Au4Cu3In in I4/mmm, uniaxially strained by +2.4% along [100], zero transverse strain by r²SCAN -> mean distance to the nearest neighbour 2.724 Å, shortest distance from In to its first shell of neighbours 2.861 Å, longest distance from In to its first shell of neighbours 2.971 Å
C3F6 in P-1, at 4 GPa by HSE06+D3(BJ) -> calculated band gap 6.5 eV
Ir3Se2Te4 in C2/m, +0.75% [100] uniaxial strain by r²SCAN -> lattice constant a 19.72 Å, lattice constant b 3.934 Å, lattice constant c 5.265 Å, density 10.13 g/cm³, mean distance to the nearest neighbour 2.580 Å, shortest distance from Te to its first shell of neighbours 2.601 Å
In3Ga2P2As3 in Imm2 by HSE06 -> longest distance from P to its first shell of neighbours 2.557 Å